Calculated properties

compound  symmetry  theory  result
RbPtF6  P-1  r²SCAN  magnetic moment 0.12 μ_B/atom
Ba2PtSn  P2_1/m, #11  r²SCAN  5p orbital population per Ba atom (occupied states) 6.0; barium 5p band centre (filled states only, Fermi level at zero) -14.29 eV; 5d orbital population per Pt atom (occupied states) 9.4; platinum 5d band centre (filled states only, Fermi level at zero) -2.92 eV; 5s orbital population per Sn atom (occupied states) 1.6; tin 5s band centre (filled states only, Fermi level at zero) -7.35 eV
La4PdPt3  Pmm2, #25  r²SCAN  mean atomic volume 25.4 Å³ per atom
Mn2ZnC  R3m  r²SCAN  mean atomic volume 11.4 Å³ per atom
Mn2HfSnO6  R3  r2SCAN+U  energy above the ground-state hull 21 meV atom⁻¹; mass per unit volume 6.99 g cm⁻³; formation energy E_f calculated with spin–orbit coupling (SOC) -2.537 eV atom⁻¹
Cs2Mg2S3  C2/m, #12  r2SCAN+rVV10  mean atomic volume 29.2 Å³ per atom
Ce2Pt8P  Amm2, #38  r²SCAN  computed band gap with SOC 0.00 eV
Ca5UN4  C2/m  r²SCAN  heat of formation -1.18 eV atom⁻¹